{"formula": "Sn2Ge2Se7O", "case": "sheet", "xc": "PET-MAD-S 1.6 (machine-learned potential)", "remark": "doubtful: the cell and its end members may not have kept one structure", "alloy formation energy referenced to the corresponding SnGeO4 and SnGeSe4 sheets [meV atom⁻¹]": 76.77}
{"formula": "SnGeSeO3", "case": "nanosheet", "xc": "PET-MAD-S 1.6 (machine-learned potential)", "remark": "doubtful: the cell and its end members may not have kept one structure", "alloy formation energy referenced to the corresponding SnGeO4 and SnGeSe4 sheets [meV atom⁻¹]": 114.3}